formula; symmetry; functional; result; lab value
Ra3Ga2N4; Pnna; DFT-r2SCAN; volume per atom 19.5 Å^3/atom; -
NbCl5; I4/m; r2SCAN+rVV10; "density 2.90 g cm⁻³; formation energy with respect to competing phases 105 meV atom⁻¹; cohesion energy 3.70 eV per atom"; NbCl5 (monoclinic, C2/m): density = 2.75 g/cm³
Sr3RuRh5P6; C2; DFT-PBEsol; resistivity of a square wire of width 8 nm at 300 K 183.8 μΩ·cm; -
1T-TaS2; -; r2SCAN, for the best-conducting or the mean polarisation; photon energy at which the imaginary part of the interband dielectric function reaches 1 (highest-conductivity polarization or polarization average) 0.59 eV; -
CsKO; F-43m; DFT-HSE06; computed Eg^dir 3.78 eV; -
CuBe2BS4; Pna2_1; DFT-HSE06; computed energy band gap 3.28 eV; -
LiAg2; I4/mmm; DFT-PBEsol; electron-phonon resistivity at 300 K 4.0 μΩ·cm; -
CaAuBi; P6_3/mmc; DFT-r2SCAN; "density 9.03 g cm⁻³; cohesion energy 3.32 eV per atom; total DOS at the Fermi energy 0.058 per eV per atom"; -
ferroelectric LiTaO3; R3c; DFT-PBEsol; computed Eg^dir 3.83 eV; smallest direct gap = 4.9 eV (298 K)
HgZnBO3; Cm; r2SCAN+rVV10; "density 6.29 g cm⁻³; formation energy with respect to competing phases 96 meV atom⁻¹; cohesion energy 4.54 eV per atom"; -
URe3C; Pm-3m; DFT-r2SCAN; "⟨ε2^inter⟩ (λ = 800–2500 nm) 41.7; volume-normalized absorption cross-section of a small spherical particle in water, averaged over λ = 700–1350 nm 3.0 μm² per μm³; volume-normalized absorption cross-section of a small spherical particle in water, averaged over λ = 400–700 nm 8.5 μm² per μm³"; -
TlHg2RhF6; P-1; DFT-r2SCAN; volume per atom 16.7 Å^3/atom; -
PdAuAl4; P4/mmm; r2SCAN, for the best-conducting or the mean polarisation; Epl of the lowest plasmon mode (best-conducting or average polarization) 2.56 eV; -
Zr2PNI2; P2_1/m; r2SCAN+D4; formation enthalpy -1.37 eV per atom; -
K2BaMgPt; P4/nmm; DFT-r2SCAN; "width of the photon-energy range with indefinite permittivity 0.00 eV; C* 18; CIE 1976 lightness (L*) 73; red–green coordinate a* 8; b* 16; lowest plasma energy ħω_p over all polarisations 2.17 eV"; -
CsTa3Te3; P2_1/m; r2SCAN+rVV10; formation enthalpy -0.56 eV per atom; -